First-principles data

BaPbPI (space group Pmm2, orthorhombic) / DFT (PBE) (remark: doubtful: the gap is so narrow that the bands may be crossed or inverted) / theoretical smallest direct gap: 0.845 eV